a single Ni adatom on Mo(100); PBEsol (remark: the same calculation in r2SCAN+rVV10 missed its lab check on barriers); lowest hopping diffusion barrier 1.083 eV